First-principles data

r2SCAN meta-GGA gives YCuZn6 (R-3m) a Fermi-level density of states of 0.29 per eV per atom.
r2SCAN meta-GGA gives monoclinic Cr3Al8 (C2/m, #12) a Fermi-level density of states of 0.37 per eV per atom.
r2SCAN meta-GGA gives orthorhombic CuPdS2 (Pmna, #53) a Fermi-level density of states of 0.29 per eV per atom.
r2SCAN meta-GGA predicts that tetragonal Sr2AgIn4Al3 (P-4m2, #115) has a Fermi-level density of states of 0.28 per eV per atom.
r2SCAN meta-GGA gives cubic NaGdRhH6 (F-43m, #216) a Fermi-level density of states of 0.18 per eV per atom.
r2SCAN meta-GGA gives Rh2ZrAl (I4/mmm) a Fermi-level density of states of 0.29 per eV per atom.
r²SCAN+rVV10 predicts that Sr2CaAg3Bi4 (P-4m2) has a Fermi-level density of states of 0.14 per eV per atom.
r2SCAN meta-GGA predicts that ScPdAg (Cmcm) has a Fermi-level density of states of 0.46 per eV per atom.
r2SCAN meta-GGA gives Ca2Ni3Sn5 (Ibam) a Fermi-level density of states of 0.38 per eV per atom.
r2SCAN meta-GGA gives orthorhombic AgScTe2O8 (Cmmm, #65) a Fermi-level density of states of 0.038 per eV per atom.
r2SCAN meta-GGA gives orthorhombic MoRu3 (Pmm2, #25) a Fermi-level density of states of 0.91 per eV per atom.
r2SCAN meta-GGA predicts that Sr2ScRh4As3 (P-4m2) has a Fermi-level density of states of 0.39 per eV per atom.
r2SCAN meta-GGA predicts that orthorhombic La2Mg4NiIr (Amm2, #38) has a Fermi-level density of states of 0.63 per eV per atom.
r2SCAN meta-GGA predicts that orthorhombic Pt5Zn2Si (Pbam, #55) has a Fermi-level density of states of 0.19 per eV per atom.
r2SCAN meta-GGA gives trigonal MnCo2 (P-3m1, #164) a Fermi-level density of states of 0.59 per eV per atom.
r2SCAN meta-GGA predicts that orthorhombic PtGeTe (Pmn21, #31) has a Fermi-level density of states of 0.11 per eV per atom.
r2SCAN meta-GGA gives trigonal Sc2Pt3Sn (P-3m1, #164) a Fermi-level density of states of 0.47 per eV per atom.
r2SCAN meta-GGA gives Ag7Au2 (P-31m) a Fermi-level density of states of 0.26 per eV per atom.
r2SCAN meta-GGA gives monoclinic V6Rh5Pd (Pm, #6) a Fermi-level density of states of 0.54 per eV per atom.
r2SCAN meta-GGA gives orthorhombic ScGe3 (Cmcm, #63) a Fermi-level density of states of 0.31 per eV per atom.
r2SCAN meta-GGA predicts that Zr2Ni2Sn (P42/mnm) has a Fermi-level density of states of 0.54 per eV per atom.
r2SCAN meta-GGA predicts that monoclinic PdPt3Au (C2/m, #12) has a Fermi-level density of states of 1.05 per eV per atom.
r2SCAN meta-GGA gives monoclinic La4IrPt2 (C2/m, #12) a Fermi-level density of states of 0.62 per eV per atom.
r2SCAN meta-GGA gives monoclinic PdPt5B3 (C2/m, #12) a Fermi-level density of states of 0.30 per eV per atom.
r2SCAN meta-GGA predicts that orthorhombic CoNi2Zn (Pmmm, #47) has a Fermi-level density of states of 0.72 per eV per atom.
r2SCAN meta-GGA predicts that tetragonal Ni15PdAl4 (P4/mmm, #123) has a Fermi-level density of states of 0.63 per eV per atom.
r2SCAN meta-GGA predicts that tetragonal Sc4HfGa5 (P4/mmm, #123) has a Fermi-level density of states of 0.58 per eV per atom.
r2SCAN meta-GGA predicts that tetragonal Sc5CBi2Sb (P4/mmm, #123) has a Fermi-level density of states of 0.66 per eV per atom.
r2SCAN meta-GGA gives hexagonal MoPd3Pt3 (P63/m, #176) a Fermi-level density of states of 0.65 per eV per atom.
r2SCAN meta-GGA predicts that hexagonal Y3Ni2RhIn3 (P-62m, #189) has a Fermi-level density of states of 0.94 per eV per atom.
r2SCAN meta-GGA gives orthorhombic TlAg6O8(NO3) (Fmm2, #42) a Fermi-level density of states of 0.45 per eV per atom.
r2SCAN meta-GGA predicts that orthorhombic MgIrAuZn (Pmmm, #47) has a Fermi-level density of states of 0.24 per eV per atom.